Computed values

Within DFT-r2SCAN, Cu on Zr's site at the I2 stacking fault on (0001) in zirconium (Zr) (space group #194) (remark: not checked against measurements) is found to have a segregation energy at the site closest to the fault plane (negative = bound) of -0.014 eV and a ΔE$_{seg}$ (most favorable site near the fault, negative = segregation favored) of -0.154 eV.
Within DFT-r2SCAN, an O atom (bonded to 3 In and 1 Ga; 3.90 Å from the defect) at an O vacancy holding one H (charge +1; as H on metal; the missing O was bonded to 3 In; nearest metals In at 1.9 Å, In at 2.2 Å, In at 2.3 Å, Ga at 2.9 Å and Ga at 3.5 Å) in a-InGaZnO$_4$ model prepared by cooling at 3 K/ps (remark: such values missed their lab check; a learned potential made the glass) is found to have a ¹⁷O quadrupole coupling C_Q (eQV_zz/h) of 2.21 MHz and a η (EFG) of 0.55.
Within PBEsol ΔSCF on r2SCAN+rVV10 geometries, an F atom (bonded to Hf of the surface; accepting an H bond from O) of reacted HF (split into F (on Hf) and H (on O)) on bare monoclinic-phase HfO$_2$ (001) substrate (adsorbate coverage of 0.95 per nm²) (remark: its lab check passed, but had no case like this; the surface is metastable, as it has a lower form; other products may be lower) is found to have a F 1s binding energy (referenced to the vacuum level of the adsorbate-free surface, calibrated to one measured line) of 690.49 eV.
Within harmonic transition-state theory on r2SCAN+rVV10//rev-vdW-DF2, the splitting of the adsorbed acetylacetonate complex IrO(acac) into surface-bound Ir(acac) and O species on Ir(111) (acac: acetylacetonate) (remark: the same calculation in rev-vdW-DF2 missed its lab check on barriers) is found to have a log10 of the forward rate constant in s⁻¹ at 200 °C of 5.8, a log10 of the forward rate constant in s⁻¹ at 300 °C of 7.1, a log10 of the forward rate constant in s⁻¹ at 400 °C of 8.0 and a log10 of the reverse rate constant in s⁻¹ at 300 °C, per site at unit coverages of 6.5.
Within r2SCAN+rVV10, the restructured bare (010) surface of β-Ga$_2$O$_3$ following adsorption of 2.9 molecules of HBr per square nanometer (1.37 nm² slab cell) is found to have an initial-state mean Bader charge of the surface gallium atoms that go on to bond 1 added Br of 1.90 e, an avg. Bader partial charge, surface Ga carrying 1 added Br, after modification of 1.86 e, an initial mean bond distance to back-bonded O neighbors, intact bonds, for surface Ga that takes up 1 added Br of 1.875 Å and a final mean length of surviving Ga–O back bonds at surface Ga coordinated by 1 added Br of 1.974 Å.
Within transition-state theory on PBEsol, a single Cu adatom on a pseudomorphic Co bilayer on Cu(100) (remark: not checked against measurements; the added element's arrangement is assumed) is found to have a Γ$_{hop}$ per path in the easiest direction at 25 °C of 9400 s⁻¹, a Γ$_{hop}$ per path in the easiest direction at 100 °C of 480000 s⁻¹, a Γ$_{hop}$ per path in the easiest direction at 250 °C of 4.3e+07 s⁻¹ and a Γ$_{hop}$ per path in the easiest direction at 400 °C of 5.2e+08 s⁻¹.
InP (F-43m) with Se on 6.25% of the P sites (1.2×10²¹ cm⁻³) (periodic array of neutral dopants, at the undoped r2SCAN+rVV10 lattice, no spin-orbit coupling) was studied in LAK on r2SCAN geometries (remark: the same calculation in HSE06 missed its lab check), where its optical band gap widening of the undoped host with the same number of electrons in the rigid-band model equals 1.008 eV, its Drude effective mass of the dopant-free host with as many conduction electrons, modelled with rigid bands equals 0.326 m_e and its bare plasma frequency ω$_p$ of the pristine host under rigid-band n-type doping to the same carrier density equals 2.28 eV.
Within LAK on r2SCAN geometries, hexagonal SiC (4H, P6₃mc) containing 7.6×10²⁰ Bi atoms/cm³ in place of 1.56% of the Si atoms (uncharged dopants in a regular array, each on a quasi-cubic site next to 4 carbon atoms, r2SCAN lattice as before doping, 3m symmetry at the dopant, SOC ignored) (remark: not checked against measurements; another form is close in energy, and other methods may prefer it) is found to have a ratio of doped to pristine conduction band velocity where E$_F$ would lie with one electron per dopant, corrected for the array's zone folding of 0.98, a conduction-band unfolding weight at the nominal Fermi energy for one electron per impurity of 88 %, a Bi contribution to the conduction band at the energy reached by filling it with one electron per dopant of 4.0 % and a pre-doping CB weight on the replaced atom at E$_F$ for 1 e⁻ per dopant of 1.0 %.
A surface Mo atom (bonded to O and 10 Mo, and to O of the adsorbate; 1.1 Å below the adsorbate-free surface's top heavy atom; one of 2 alike) beside intact adsorbed Hf(OMe)4 on Mo(110), with half a layer of O in threefold hollows (2×1) (coverage 0.89 per nm²) was studied in PBEsol ΔSCF on r2SCAN+rVV10 geometries (remark: its lab check passed, but had no case like this), where its Mo 3d5/2 binding energy (referenced to the Fermi level, calibrated to one measured line) equals 228.12 eV and its XPS chemical shift of Mo 3d5/2 from the substrate component equals 0.22 eV.
germanium-doped GaAs (F-43m) with a dopant concentration of 6.9×10²⁰ atoms/cm³ (3.12% of the arsenic replaced) (neutral dopants in a periodic supercell, undoped r2SCAN lattice parameters, without SOC) was studied in DFT-r2SCAN (remark: not checked against measurements), where its carrier group velocity at the Fermi surface divided by that of the pristine host band, corrected for the array's zone folding equals 1.01, its unfolded-band spectral weight at k$_F$ equals 88 %, its Ge character of the band at the Fermi surface equals 7.1 % and its wavefunction weight of the undoped band on the replaced atom at k$_F$ equals 2.3 %.
Within ωB97M-V with measured sublimation enthalpies, the reaction 1/2 [RhCl(CO)2]2(g) + 1/4 N2H4(g) → Rh(s) + 2 CO(g) + 1/4 N2(g) + HCl(g) (remark: this method missed its lab check) is found to have a ΔH$_r$ at 298 K of 0.33 eV.
Within transition-state theory on optB88-vdW//r2SCAN+rVV10, HfCl4 adsorbed on a full inhibitor layer of 3-hexyne (bound by hexyne → C6H9* + ½ H2; 3.4 per nm²) on pristine W(110) (1.48 nm² slab cell, gas phase at 10 Pa) (remark: not checked against measurements; with estimated vibrations) is found to have a log10 of the equilibrium fractional coverage of the molecular (non-dissociated) precursor state at 250 °C, ignoring its reactions of -7.9.
Within rev-vdW-DF2, the band of the torsion of NH2 bonded to Al (mixed with the wag of NH2 bonded to Al; the higher in wavenumber of 2 such; one mode per cell) on AlN(0001) slab with its topmost Al atoms present as 75% Al–NH$_2$ and 25% Al–NH$_3$ (1.0 nm² per periodic cell) (remark: the slab has an unscreened polarization field) is found to have a harm. freq. of 610 1/cm.
Within DFT (LDA), a superlattice of alternating (110) layers of perovskite SrTiO$_3$ and LaScO$_3$ (layer thicknesses of 1 and 1 cation planes, no external stress, P21 phase, pseudocubic a ≤ b) (remark: the same calculation in r2SCAN+rVV10 missed its lab check; the cell is polar, so this may be a frozen ferroelectric's response; omits the quantum motion that keeps real SrTiO3 non-polar) is found to have a frequency of the a-polarised soft phonon of 98 1/cm, a soft-mode frequency ω$_s$ in the b direction of 151 1/cm, a soft TO mode frequency for E ∥ c of 143 1/cm, a fraction of the a-axis ionic permittivity due to the soft mode of 0.18, a soft-mode fraction of the ionic dielectric tensor component ε$_{ion}$,bb of 0.34 and a proportion of the ionic dielectric response along c arising from the soft phonon of 0.47.
Within r2SCAN+rVV10, the reaction O-H* + O-SiH2(NHtBu)* → (O)2SiH2* + tBuNH2 (later ligand exchange; following O-H* + SiH2(NHtBu)2 → O-SiH2(NHtBu)* + tBuNH2; the grafted Si is bonded to one O of the surface) on amorphous SiO$_2$ with 4.1 OH groups per square nanometer (in-plane supercell area 1.45 nm²) (remark: may be largely strain; one patch of a glass that a learned potential made) is found to have a length of the newly formed Si-O bond in the product of 1.66 Å.
perovskite-type LaScO$_3$ (film orientation (110), biaxial strain +2%, space group Pnma (No. 62), pseudocubic frame with a ≤ b) was studied in r2SCAN+rVV10 (remark: not checked against measurements), where its lattice constant a equals 4.040 Å, its cell length b equals 4.040 Å, its lattice parameter c equals 4.122 Å, its unit-cell volume per formula unit (V/Z) equals 67.21 Å³, its ⟨B–X–B⟩ angle (B = octahedral cation, X = bridging anion) equals 148.4 degrees and its maximum absolute deviation of the lattice angles α, β, γ from 90° equals 2.4 degrees.
A substitutional indium impurity at the silicon site (In$_{Si}$) in zinc-blende Ge$_{0.5}$Si$_{0.5}$ (space group #216) (ordered host, 1×10²⁰ defects per cm³ in charge state -1, excluding free-carrier scattering) was studied in HSE06 (partly with r2SCAN force constants) + T-matrix and Boltzmann transport (remark: the same calculation in r2SCAN missed its lab check on dopants that give free carriers; the real, disordered material conducts heat much less well), where its κ$_{lat}$ at 300 K with boundary scattering (L = 20 nm) equals 8.19 W/m-K, its κ$_{lat}$ at 300 K with boundary scattering (L = 100 nm) equals 16.8 W/m-K and its κ$_{lat}$ at 300 K with boundary scattering (L = 1000 nm) equals 28.8 W/m-K.
A Cl atom (bonded to Ga) of gaseous gallium monochloride (GaCl) (free gas-phase molecule) was studied in RPBE ΔSCF on r2SCAN+rVV10 geometries (remark: its lab check passed, but lacked some of these elements), where its chlorine 2p3/2 ionisation energy referred to the vacuum level and calibrated against one measured line equals 204.90 eV and its ΔBE(Cl 2p3/2) vs. Cl bonded to H in HCl(g) equals -2.49 eV.
Within r2SCAN+rVV10//rev-vdW-DF2, *HCOOH + *O → *HCOO + *OH on Ru(0001) (remark: not checked against measurements) is found to have a ΔE of reaction with adsorbates at infinite separation of -0.42 eV.
Within r2SCAN + spin-orbit coupling, D024 Pt$_3$Ti (structure optimized with r2SCAN) is found to have an average Fermi velocity of 2.52 ×10⁵ m/s.
Within PBEsol ΔSCF on HSE06 geometries, a Hf atom (bonded to 5 O at 1.93 to 2.13 Å; 2.0 Å from the defect's centre; 1.3 Å into the amorphous HfO2 from the interface) at an O vacancy (charge +2; 0.3 Å into the amorphous HfO2 from the interface) in a stack of amorphous HfO2 on amorphous SiO2 (remark: atoms' shifts narrowly missed their lab check; one small model of the interface; includes a wider rearrangement of the stack; atoms move off their sites; the frozen core made Hf's shifts 21% too large in test molecules) is found to have a XPS binding-energy shift of Hf 4f from the same atom's defect-free value of 1.05 eV, an initial-state contribution to the Hf 4f core-level shift relative to the same atom without the defect of 1.11 eV and a final-state relaxation contribution to the Hf 4f BE shift vs. the same atom with no defect of -0.06 eV.
Within transition-state theory on PBE0-D3(BJ) on r2SCAN+rVV10 geometries, one CO2 molecule in organosilicate glass (SiCOH) with CH2 as a quarter of its bridges (modelled as Si32C16O48H32) (remark: not checked against measurements; the glass is a bond-switching model; may hold only below about 10^4 Pa; uncertain by an order of magnitude or more; a real film may be far more permeable; in some cells a lower path may be missing) is found to have a dilute-gas permeability at 25 °C (log10 of the value in mol/(m s Pa), median of 5 cells) of -23.7.
gas-phase H$_2$O activation by NiCl$_2$ through oxidative addition to yield NiH(OH)Cl$_2$ was studied in r2SCAN-D4//ωB97X-D3(BJ) (remark: the same calculation in ωB97M-V missed its lab check on transition metals' reaction enthalpies; spin-contaminated; a species has a lower, rearranged form), where its ΔH$_{rxn}$ at 298 K equals 207.7 kJ mol⁻¹.
Within DFT-HSE06, substitutional N at the O site in a-InGaZnO with In:Ga:Zn = 1:1:4 (at an O site with original Ga–O bonds of 1.84 and 1.88 Å and Zn–O bonds of 2.02 and 2.25 Å) (remark: a learned potential made the glass; not checked against measurements, and a related check on crystals missed; a single hole may be bound too weakly; one site in one model; includes a lasting rearrangement of the glass) is found to have an acceptor level (0/-1) below E$_c$ of 1.00 eV and an acceptor level (0/-1) above E$_v$ of 1.35 eV.
Within rev-vdW-DF2, gaseous TaC8Cl3H20N2, the monomer of Ta2(NEt2)4Cl6 (from the crystal with space group P-1, 2 formula units per primitive cell) is found to have an electric dipole moment of 5.04 D.
the gas-phase ion-pair formation e⁻ + MoO(OMe) → Mo(OMe)⁺ + O⁻ + e⁻ was studied in ωB97M-V//ωB97X-D3(BJ) (remark: not checked against measurements; unsure, as CCSD(T) disagrees), where its thermodynamic threshold (T = 0 K) equals 12.24 eV.
A Zn atom (bonded to 4 O; 3.70 Å from the defect) at an O vacancy (charge +2; the missing O was bonded to 1 In, 1 Ga and 2 Zn; nearest metals Ga at 1.9 Å, In at 2.4 Å, Zn at 2.4 Å, Zn at 2.9 Å and Zn at 3.0 Å) in amorphous In-Ga-Zn oxide (In:Ga:Zn = 3:1:2) was studied in DFT-r2SCAN (remark: not checked against measurements; a learned potential made the glass; includes a lasting rearrangement of the glass; without the cell's charged background, about 0.2 eV higher per unit of positive charge; with the core hole its sign may differ), where its initial-state contribution to the Zn 1s binding energy shift from the average over Zn atoms in the defect-free film equals 0.11 eV and its Zn 1s binding energy shift in the initial-state approximation, relative to the same atom without the defect equals 0.03 eV.
dissociative ionization of gas-phase CBr$_2$I$_2$ by electron impact to give CBrI$_2$⁺ + Br + 2e⁻ was studied in B2GP-PLYP-D3(BJ)//ωB97X-D3(BJ) (remark: this method's mean absolute error is over its lab check's limit), where its thermodynamic threshold (T = 0 K) equals 9.68 eV.
the aqueous Ge(OH)$_3$-SiH$_3$ + HF$_2$⁻ reaction (Ge–Si cleavage, SiGe cluster model) (3 additional explicit H₂O, etchant at 1 mol L⁻¹, associative reaction path) was studied in PBE0-D3(BJ)/SMD//B3LYP-D4 (remark: this method missed its lab check), where its Gibbs free energy of the product complex relative to the separated reactants at 25 °C equals 9.5 kJ mol⁻¹.
Within PBEsol ΔSCF on r2SCAN+rVV10 geometries, an O atom (in OH; bonded to H, and to Si of the surface; donating an H bond to N) of reacted atomic O (turned into OH (with H from the slab, on Si)) on β-Si3N4(0001) with 6.0 Si-H and 6.0 NH per nm² (adsorbate coverage of 0.67 per nm²) (remark: its lab check passed, but had no case like this; other products may be lower) is found to have an O 1s binding energy (referenced to the vacuum level of the adsorbate-free surface, calibrated to one measured line) of 536.47 eV.
Within DFT-HSE06, Ge on Zr's site next to a vacancy of O in monoclinic ZrO2 (space group P21/c) (in its lowest form at each charge) (remark: it may have changed its form; not checked against measurements) is found to have a ΔE$_{form}$ (+2% biaxial strain, (001) plane, q = +2, E$_F$ at VBM) of 106 meV.
the dissociation of SiHBr$_2$ into SiHBr and Br in the gas phase was studied in CCSD(T)//ωB97X-D3(BJ) (remark: not checked against measurements), where its energy required to break the bond at T = 0 K equals 2.56 eV.